Relaxed structures from a DFT study of the reaction RuCl2(CO)3* → RuCl(CO)3* + Cl* on Al-terminated RuAl(100) precovered with 3.7 Cl per nm²

They can include metastable forms and reference structures, such as a clean host or a free molecule. Learned potentials proposed many of the starting structures, and made any amorphous part.

A slab (Al48Cl4Ru36), relaxed in rev-vdW-DF2 with the first 48 atoms held:
88
Lattice="10.7907 0 0 -4.1503 9.9606 0 0 0 27.5" pbc="T T F"
Al 0 0 6
Al 4.15 0.83 6
Al 8.3 1.66 6
Al 1.66 2.49 6
Al 5.81 3.32 6
Al -0.83 4.15 6
Al 3.32 4.98 6
Al 7.471 5.81 6
Al 0.83 6.64 6
Al 4.98 7.471 6
Al -1.66 8.3 6
Al 2.49 9.131 6
Ru 2.075 0.415 7.496
Ru 6.225 1.245 7.496
Ru -0.415 2.075 7.496
Ru 3.735 2.905 7.496
Ru 7.886 3.735 7.496
Ru 1.245 4.565 7.496
Ru 5.395 5.395 7.496
Ru -1.245 6.225 7.496
Ru 2.905 7.056 7.496
Ru 7.055 7.886 7.496
Ru 0.415 8.716 7.496
Ru 4.565 9.546 7.496
Al 0 0 8.993
Al 4.15 0.83 8.993
Al 8.3 1.66 8.993
Al 1.66 2.49 8.993
Al 5.81 3.32 8.993
Al -0.83 4.15 8.993
Al 3.32 4.98 8.993
Al 7.471 5.81 8.993
Al 0.83 6.64 8.993
Al 4.98 7.471 8.993
Al -1.66 8.3 8.993
Al 2.49 9.131 8.993
Ru 2.075 0.415 10.489
Ru 6.225 1.245 10.489
Ru -0.415 2.075 10.489
Ru 3.735 2.905 10.489
Ru 7.886 3.735 10.489
Ru 1.245 4.565 10.489
Ru 5.395 5.395 10.489
Ru -1.245 6.225 10.489
Ru 2.905 7.056 10.489
Ru 7.055 7.886 10.489
Ru 0.415 8.716 10.489
Ru 4.565 9.546 10.489
Al 4.182 0.837 11.987
Al 8.286 1.632 11.969
Al 1.677 2.516 11.978
Al 5.772 3.314 11.968
Al -0.812 4.177 11.97
Al 3.304 4.966 11.995
Al 7.469 5.848 11.97
Al 0.831 6.623 12.009
Al 4.974 7.488 11.992
Al -1.662 8.273 11.974
Al 2.51 9.131 11.988
Al 6.635 9.937 11.982
Ru -0.418 2.079 13.425
Ru 7.874 3.745 13.423
Ru 2.116 0.418 13.462
Ru 6.245 1.254 13.535
Ru 5.391 5.4 13.533
Ru 2.885 7.047 13.539
Ru 0.419 8.713 13.522
Ru 3.705 2.861 13.576
Ru 1.21 4.54 13.61
Ru -1.225 6.199 13.56
Ru 7.05 7.918 13.565
Ru 4.592 9.591 13.618
Al 5.806 3.314 14.77
Al 3.304 4.956 14.805
Al 7.484 5.815 14.772
Al 4.96 7.48 14.81
Al -1.645 8.299 14.777
Al 2.483 9.138 14.808
Al 0.067 0.078 14.902
Al 8.324 1.744 14.892
Al 1.606 2.424 14.903
Al -0.888 4.085 14.901
Al 4.199 0.809 14.998
Al 0.823 6.641 15.022
Cl 0.891 1.096 16.863
Cl 8.916 3.032 16.861
Cl 4.469 0.752 17.166
Cl 0.859 6.648 17.205
